crystal & space group & case & experiment & functional & result \\
\hline
hexagonal intermetallic Li$_{3}$Bi & P6$_{3}$/mmc, no. 194 & (0001) facet, film 8.5 angstroms in thickness & Li3Bi (Fm-3m): ionisation energy = 3.6 eV (photoemissive threshold) & PBE & ionization potential 3.01 eV \\
baddeleyite TiO$_{2}$ & - & (001) facet, film 7.5 angstroms in thickness & TiO2 (phase not stated): electron affinity = 3.9 eV & r²SCAN & electron affinity 4.73 eV \\
trigonal HfSSe & P3m1, no. 156 & neutral hafnium monovacancy, supercell of 27 atoms & - & PBE0@PBE & computed widest gap near the Fermi level 2.439 eV; computed gap between filled and empty levels 2.439 eV \\
tetragonal SnGeO$_{4}$ & I4$_{1}$md, no. 109 & - & - & PBE0@PBE & computed band gap 3.57 eV \\